Calculated properties

We ran LAK on r2SCAN geometries on an In atom (bonded to 6 O and 1 H; to 6 O without the defect; 1.98 Å from the defect) at interstitial H (charge -1; as H on metal; nearest metals Zn at 1.8 Å, In at 2.0 Å, Zn at 2.1 Å, Ga at 3.1 Å and Ga at 3.4 Å) in amorphous InGaZnO₄ quenched at 3 K/ps (remark: such values missed their lab check, which had only other elements; a learned potential made the glass; usually not the lowest form at this charge; includes a lasting rearrangement of the glass; the sign means little, as η is near 1) and found that its quadrupole coupling C_Q of ¹¹⁵In is -141 MHz.
When gaseous VCl3(SMe)⁺ (singlet, cation of: trichloro(methanethiolato)vanadium) is calculated with ωB97X-D3(BJ), the zero-point energy is 1.214 eV.
When Ge [Fd3̄m] ([110] tensile deformation with full transverse and shear relaxation) is calculated with r2SCAN, the true tensile stress (at 30% tensile strain) is 13.0 GPa.
When an ordered monolayer of the amine C18H39N (R-NH2 → RNH2*, R = octadecyl) on bare monoclinic ZrO2(-111) (4.51 molecules per nm², 2 per cell) is calculated with rev-vdW-DF2 (remark: this kind of calculation missed its lab check; such tilts were far too large), the mean tilt of the tails from the surface normal is 40.5 degrees.
When the point defect P_N in hexagonal GaN (lowest-energy configuration for each charge state) is calculated with r2SCAN (remark: not checked against measurements), the relaxation volume (charge 0) is 14.5 Å³, the slope of the formation energy with tensile biaxial strain in the (001) plane (charge 0) is -261 meV/% and the slope of the formation energy with tensile strain under uniaxial stress along [100] (charge 0) is -88 meV/%.
We ran r2SCAN on a normal Si–Si bond close to the interface between a nitrided SiO₂ film and a (001)-oriented Si substrate (1.2 Å into the Si from interface 1, total charge +1, reaction: Si-H-Si → Si-Si + H on a nearby anion) (remark: one path at one site in one model; not checked against measurements) and found that its forward barrier is 2.08 eV, its reverse barrier is 1.57 eV and its reaction energy (final less initial state) is 0.51 eV.
We ran HSE06 on Hᵢ–C_O in alpha-Al₂O₃ [R3̄c] (charge 0, spin 1/2, about C1 symmetry, nucleus: O with 4 Al at 1.87 to 1.99 Å, 2.7 Å from the atom with the most spin) and found that its isotropic ¹⁷O hyperfine coupling a is -22.7 MHz, its axial ¹⁷O hyperfine coupling b (A∥ = a + 2b) is -6.41 MHz, its quadrupole coupling eQVzz/h of ¹⁷O is 2.29 MHz, its field-gradient asymmetry η is 0.49, its net spin on the atom (in its Voronoi cell) is 0.037 electrons and its net s spin on the atom (in its PAW sphere) is 0.003 electrons.
We ran HSE06 on near-interfacial V_O defect containing 2 added F atoms, m-HfO₂(001) on a-SiO₂ (at a depth of 0.2 Å in monoclinic HfO₂ from interface 1) (remark: one site in one model; the defect moves or rebonds away from this site; includes a wider rearrangement of the stack; not checked against measurements) and found that its passivation reaction energy (negative if exothermic) exchanging atoms with F2 molecules (Fermi level at mid-gap of monoclinic HfO2) is -6.04 eV and its passivation reaction energy (negative if exothermic) from 2 HF, releasing H2 (Fermi level at mid-gap of monoclinic HfO2) is -0.23 eV.